Computed values

- YB₁₂ contact on AlGaN₂(101̄0): r2SCAN with HSE06 band edges (remark: this method failed its lab check) n-type SBH 1.66 eV, p-type SBH 2.52 eV
- Fe(110)/tetragonal zirconia-structured HfO₂(101): r2SCAN+rVV10 with HSE06 band edges n-type SBH 2.31 eV
- As(0001) (R3̄m) on Ca₃SnO(110) (Pm3̄m): r2SCAN+rVV10 with HSE06 band edges (remark: this method failed a lab check: a barrier's change between two metals on one substrate) n-type SBH 0.65 eV, p-type SBH -0.41 eV
- TiAl contact on Cd₂SeTe(110): r2SCAN with HSE06 band edges (remark: this method failed a lab check: a barrier's change between two contacts on one III–V crystal; this method failed a lab check: a barrier's change between two nitrides or other such compounds on Si or Ge) n-type SBH -0.44 eV, p-type SBH 1.54 eV
- BaSi6 on Si(001), with segregated Ga: r2SCAN with HSE06 band edges (remark: this method failed its lab check) n-type SBH 0.61 eV, p-type SBH 0.51 eV
- RuO₂ contact on ZnS(110): r2SCAN with HSE06 band edges (remark: this method failed a lab check: a barrier's change between two contacts on one III–V crystal; this method failed a lab check: a barrier's change between two nitrides or other such compounds on Si or Ge) n-type SBH 1.97 eV, p-type SBH 1.39 eV
- ScAs contact on InP(001): r2SCAN with HSE06 band edges (remark: this method failed a lab check: a barrier's change between two contacts on one III–V crystal; this method failed a lab check: a barrier's change between two nitrides or other such compounds on Si or Ge) n-type SBH 0.43 eV, p-type SBH 0.90 eV
- Co(0001) (P6₃/mmc) on P(010) (Cmce): r2SCAN+rVV10 with HSE06 band edges (remark: this method failed a lab check: a barrier's change between two metals on one substrate) n-type SBH 0.27 eV, p-type SBH 0.12 eV [measured: Co on P (black phosphorus (phosphorene)): Schottky barrier for holes = 200 meV, or 0.2 eV (few-layer flake, flat-band barrier)]
- Er contact on InGaAs₂(001): r2SCAN with HSE06 band edges (remark: this method failed a lab check: a barrier's change between two contacts on one III–V crystal; this method failed a lab check: a barrier's change between two nitrides or other such compounds on Si or Ge; 4f levels left out) n-type SBH -0.41 eV, p-type SBH 0.93 eV
- Pd₁₃Te₃(100) (Fd3̄m) on Sr₂ZnN₂(001) (I4/mmm): r2SCAN+rVV10 with HSE06 band edges (remark: this method failed a lab check: a barrier's change between two metals on one substrate) n-type SBH 1.09 eV, p-type SBH 0.53 eV